Simulation summary

| compound | space group | functional | result |
|---|---|---|---|
| NaZn₂Al₄ | Cmmm | r2SCAN | width of the hyperbolic range of photon energy 0.00 eV; chroma C* 3; lightness L* 89; redness a* 0.00; yellowness b* -3; least plasma energy over polarisations 4.75 eV |
| Ta2Nb10RhAu3 | Pmmm | r2SCAN | width of the hyperbolic range of photon energy 0.00 eV; chroma C* 0.6; lightness L* 84; redness a* 0.00; yellowness b* -1; least plasma energy over polarisations 2.52 eV |
| Sc₆SbSe₅ | C2/m | r2SCAN | width of the hyperbolic range of photon energy 0.00 eV; chroma C* 15; lightness L* 50; redness a* 7; yellowness b* -13; least plasma energy over polarisations 3.61 eV |
| NbTeSe | P3m1 | r2SCAN | width of the hyperbolic range of photon energy 0.00 eV; chroma C* 4; lightness L* 67; redness a* -1; yellowness b* -4; least plasma energy over polarisations 0.39 eV |
| PtAu₂Sn₄ | C2/m | r2SCAN+rVV10 | width of the hyperbolic range of photon energy 0.00 eV; chroma C* 1; lightness L* 85; redness a* 1; yellowness b* -1; least plasma energy over polarisations 4.47 eV |
| Pm₄HgS₂ | Cmcm | r2SCAN+rVV10 | width of the hyperbolic range of photon energy 0.00 eV; chroma C* 7; lightness L* 73; redness a* 0.00; yellowness b* 7; least plasma energy over polarisations 1.54 eV |
| Si2TeS | Pm | r2SCAN+rVV10 | width of the hyperbolic range of photon energy 0.00 eV; chroma C* 4; lightness L* 79; redness a* 1; yellowness b* 4; share of sunlight that a flat surface absorbs 49 % |
| CsCl-type yttrium antimonide | Pm3̄m | r2SCAN | width of the hyperbolic range of photon energy 0.00 eV; chroma C* 6; lightness L* 69; redness a* -3; yellowness b* -5; least plasma energy over polarisations 3.72 eV |
| LuFeC₂ | Amm2 | r2SCAN | width of the hyperbolic range of photon energy 0.00 eV; chroma C* 5; lightness L* 69.7; redness a* 2; yellowness b* 5; least plasma energy over polarisations 2.58 eV |
| Ni₅Si | Cmmm | r2SCAN | width of the hyperbolic range of photon energy 0.00 eV; chroma C* 1; lightness L* 84; redness a* 0.00; yellowness b* 1; least plasma energy over polarisations 4.45 eV |
| Ti₄TaC₄ | I4/m | r2SCAN | width of the hyperbolic range of photon energy 0.00 eV; chroma C* 8; lightness L* 77; redness a* 2; yellowness b* 8; least plasma energy over polarisations 3.28 eV |
| Zr5Si3C | P63/mcm | r2SCAN | width of the hyperbolic range of photon energy 0.00 eV; chroma C* 2; lightness L* 75; redness a* -2; yellowness b* -1; least plasma energy over polarisations 2.33 eV |
| full-Heusler Ni₂HfSn | Fm3̄m | r2SCAN | width of the hyperbolic range of photon energy 0.00 eV; chroma C* 2; lightness L* 72.1; redness a* -2; yellowness b* 1; least plasma energy over polarisations 4.14 eV |
| Ti₃SnN | Pm3̄m | r2SCAN | width of the hyperbolic range of photon energy 0.00 eV; chroma C* 12; lightness L* 79.3; redness a* -2; yellowness b* 12; least plasma energy over polarisations 3.53 eV |
| Sr₂NiIr₂ | Immm | r2SCAN | width of the hyperbolic range of photon energy 0.56 eV; chroma C* 2; lightness L* 74.8; redness a* 2; yellowness b* 1; least plasma energy over polarisations 1.22 eV |
| Bi₄Sb₃Te | Pm | r2SCAN+rVV10 | width of the hyperbolic range of photon energy 0.00 eV; chroma C* 1; lightness L* 94; redness a* 0.00; yellowness b* -1; least plasma energy over polarisations 4.32 eV |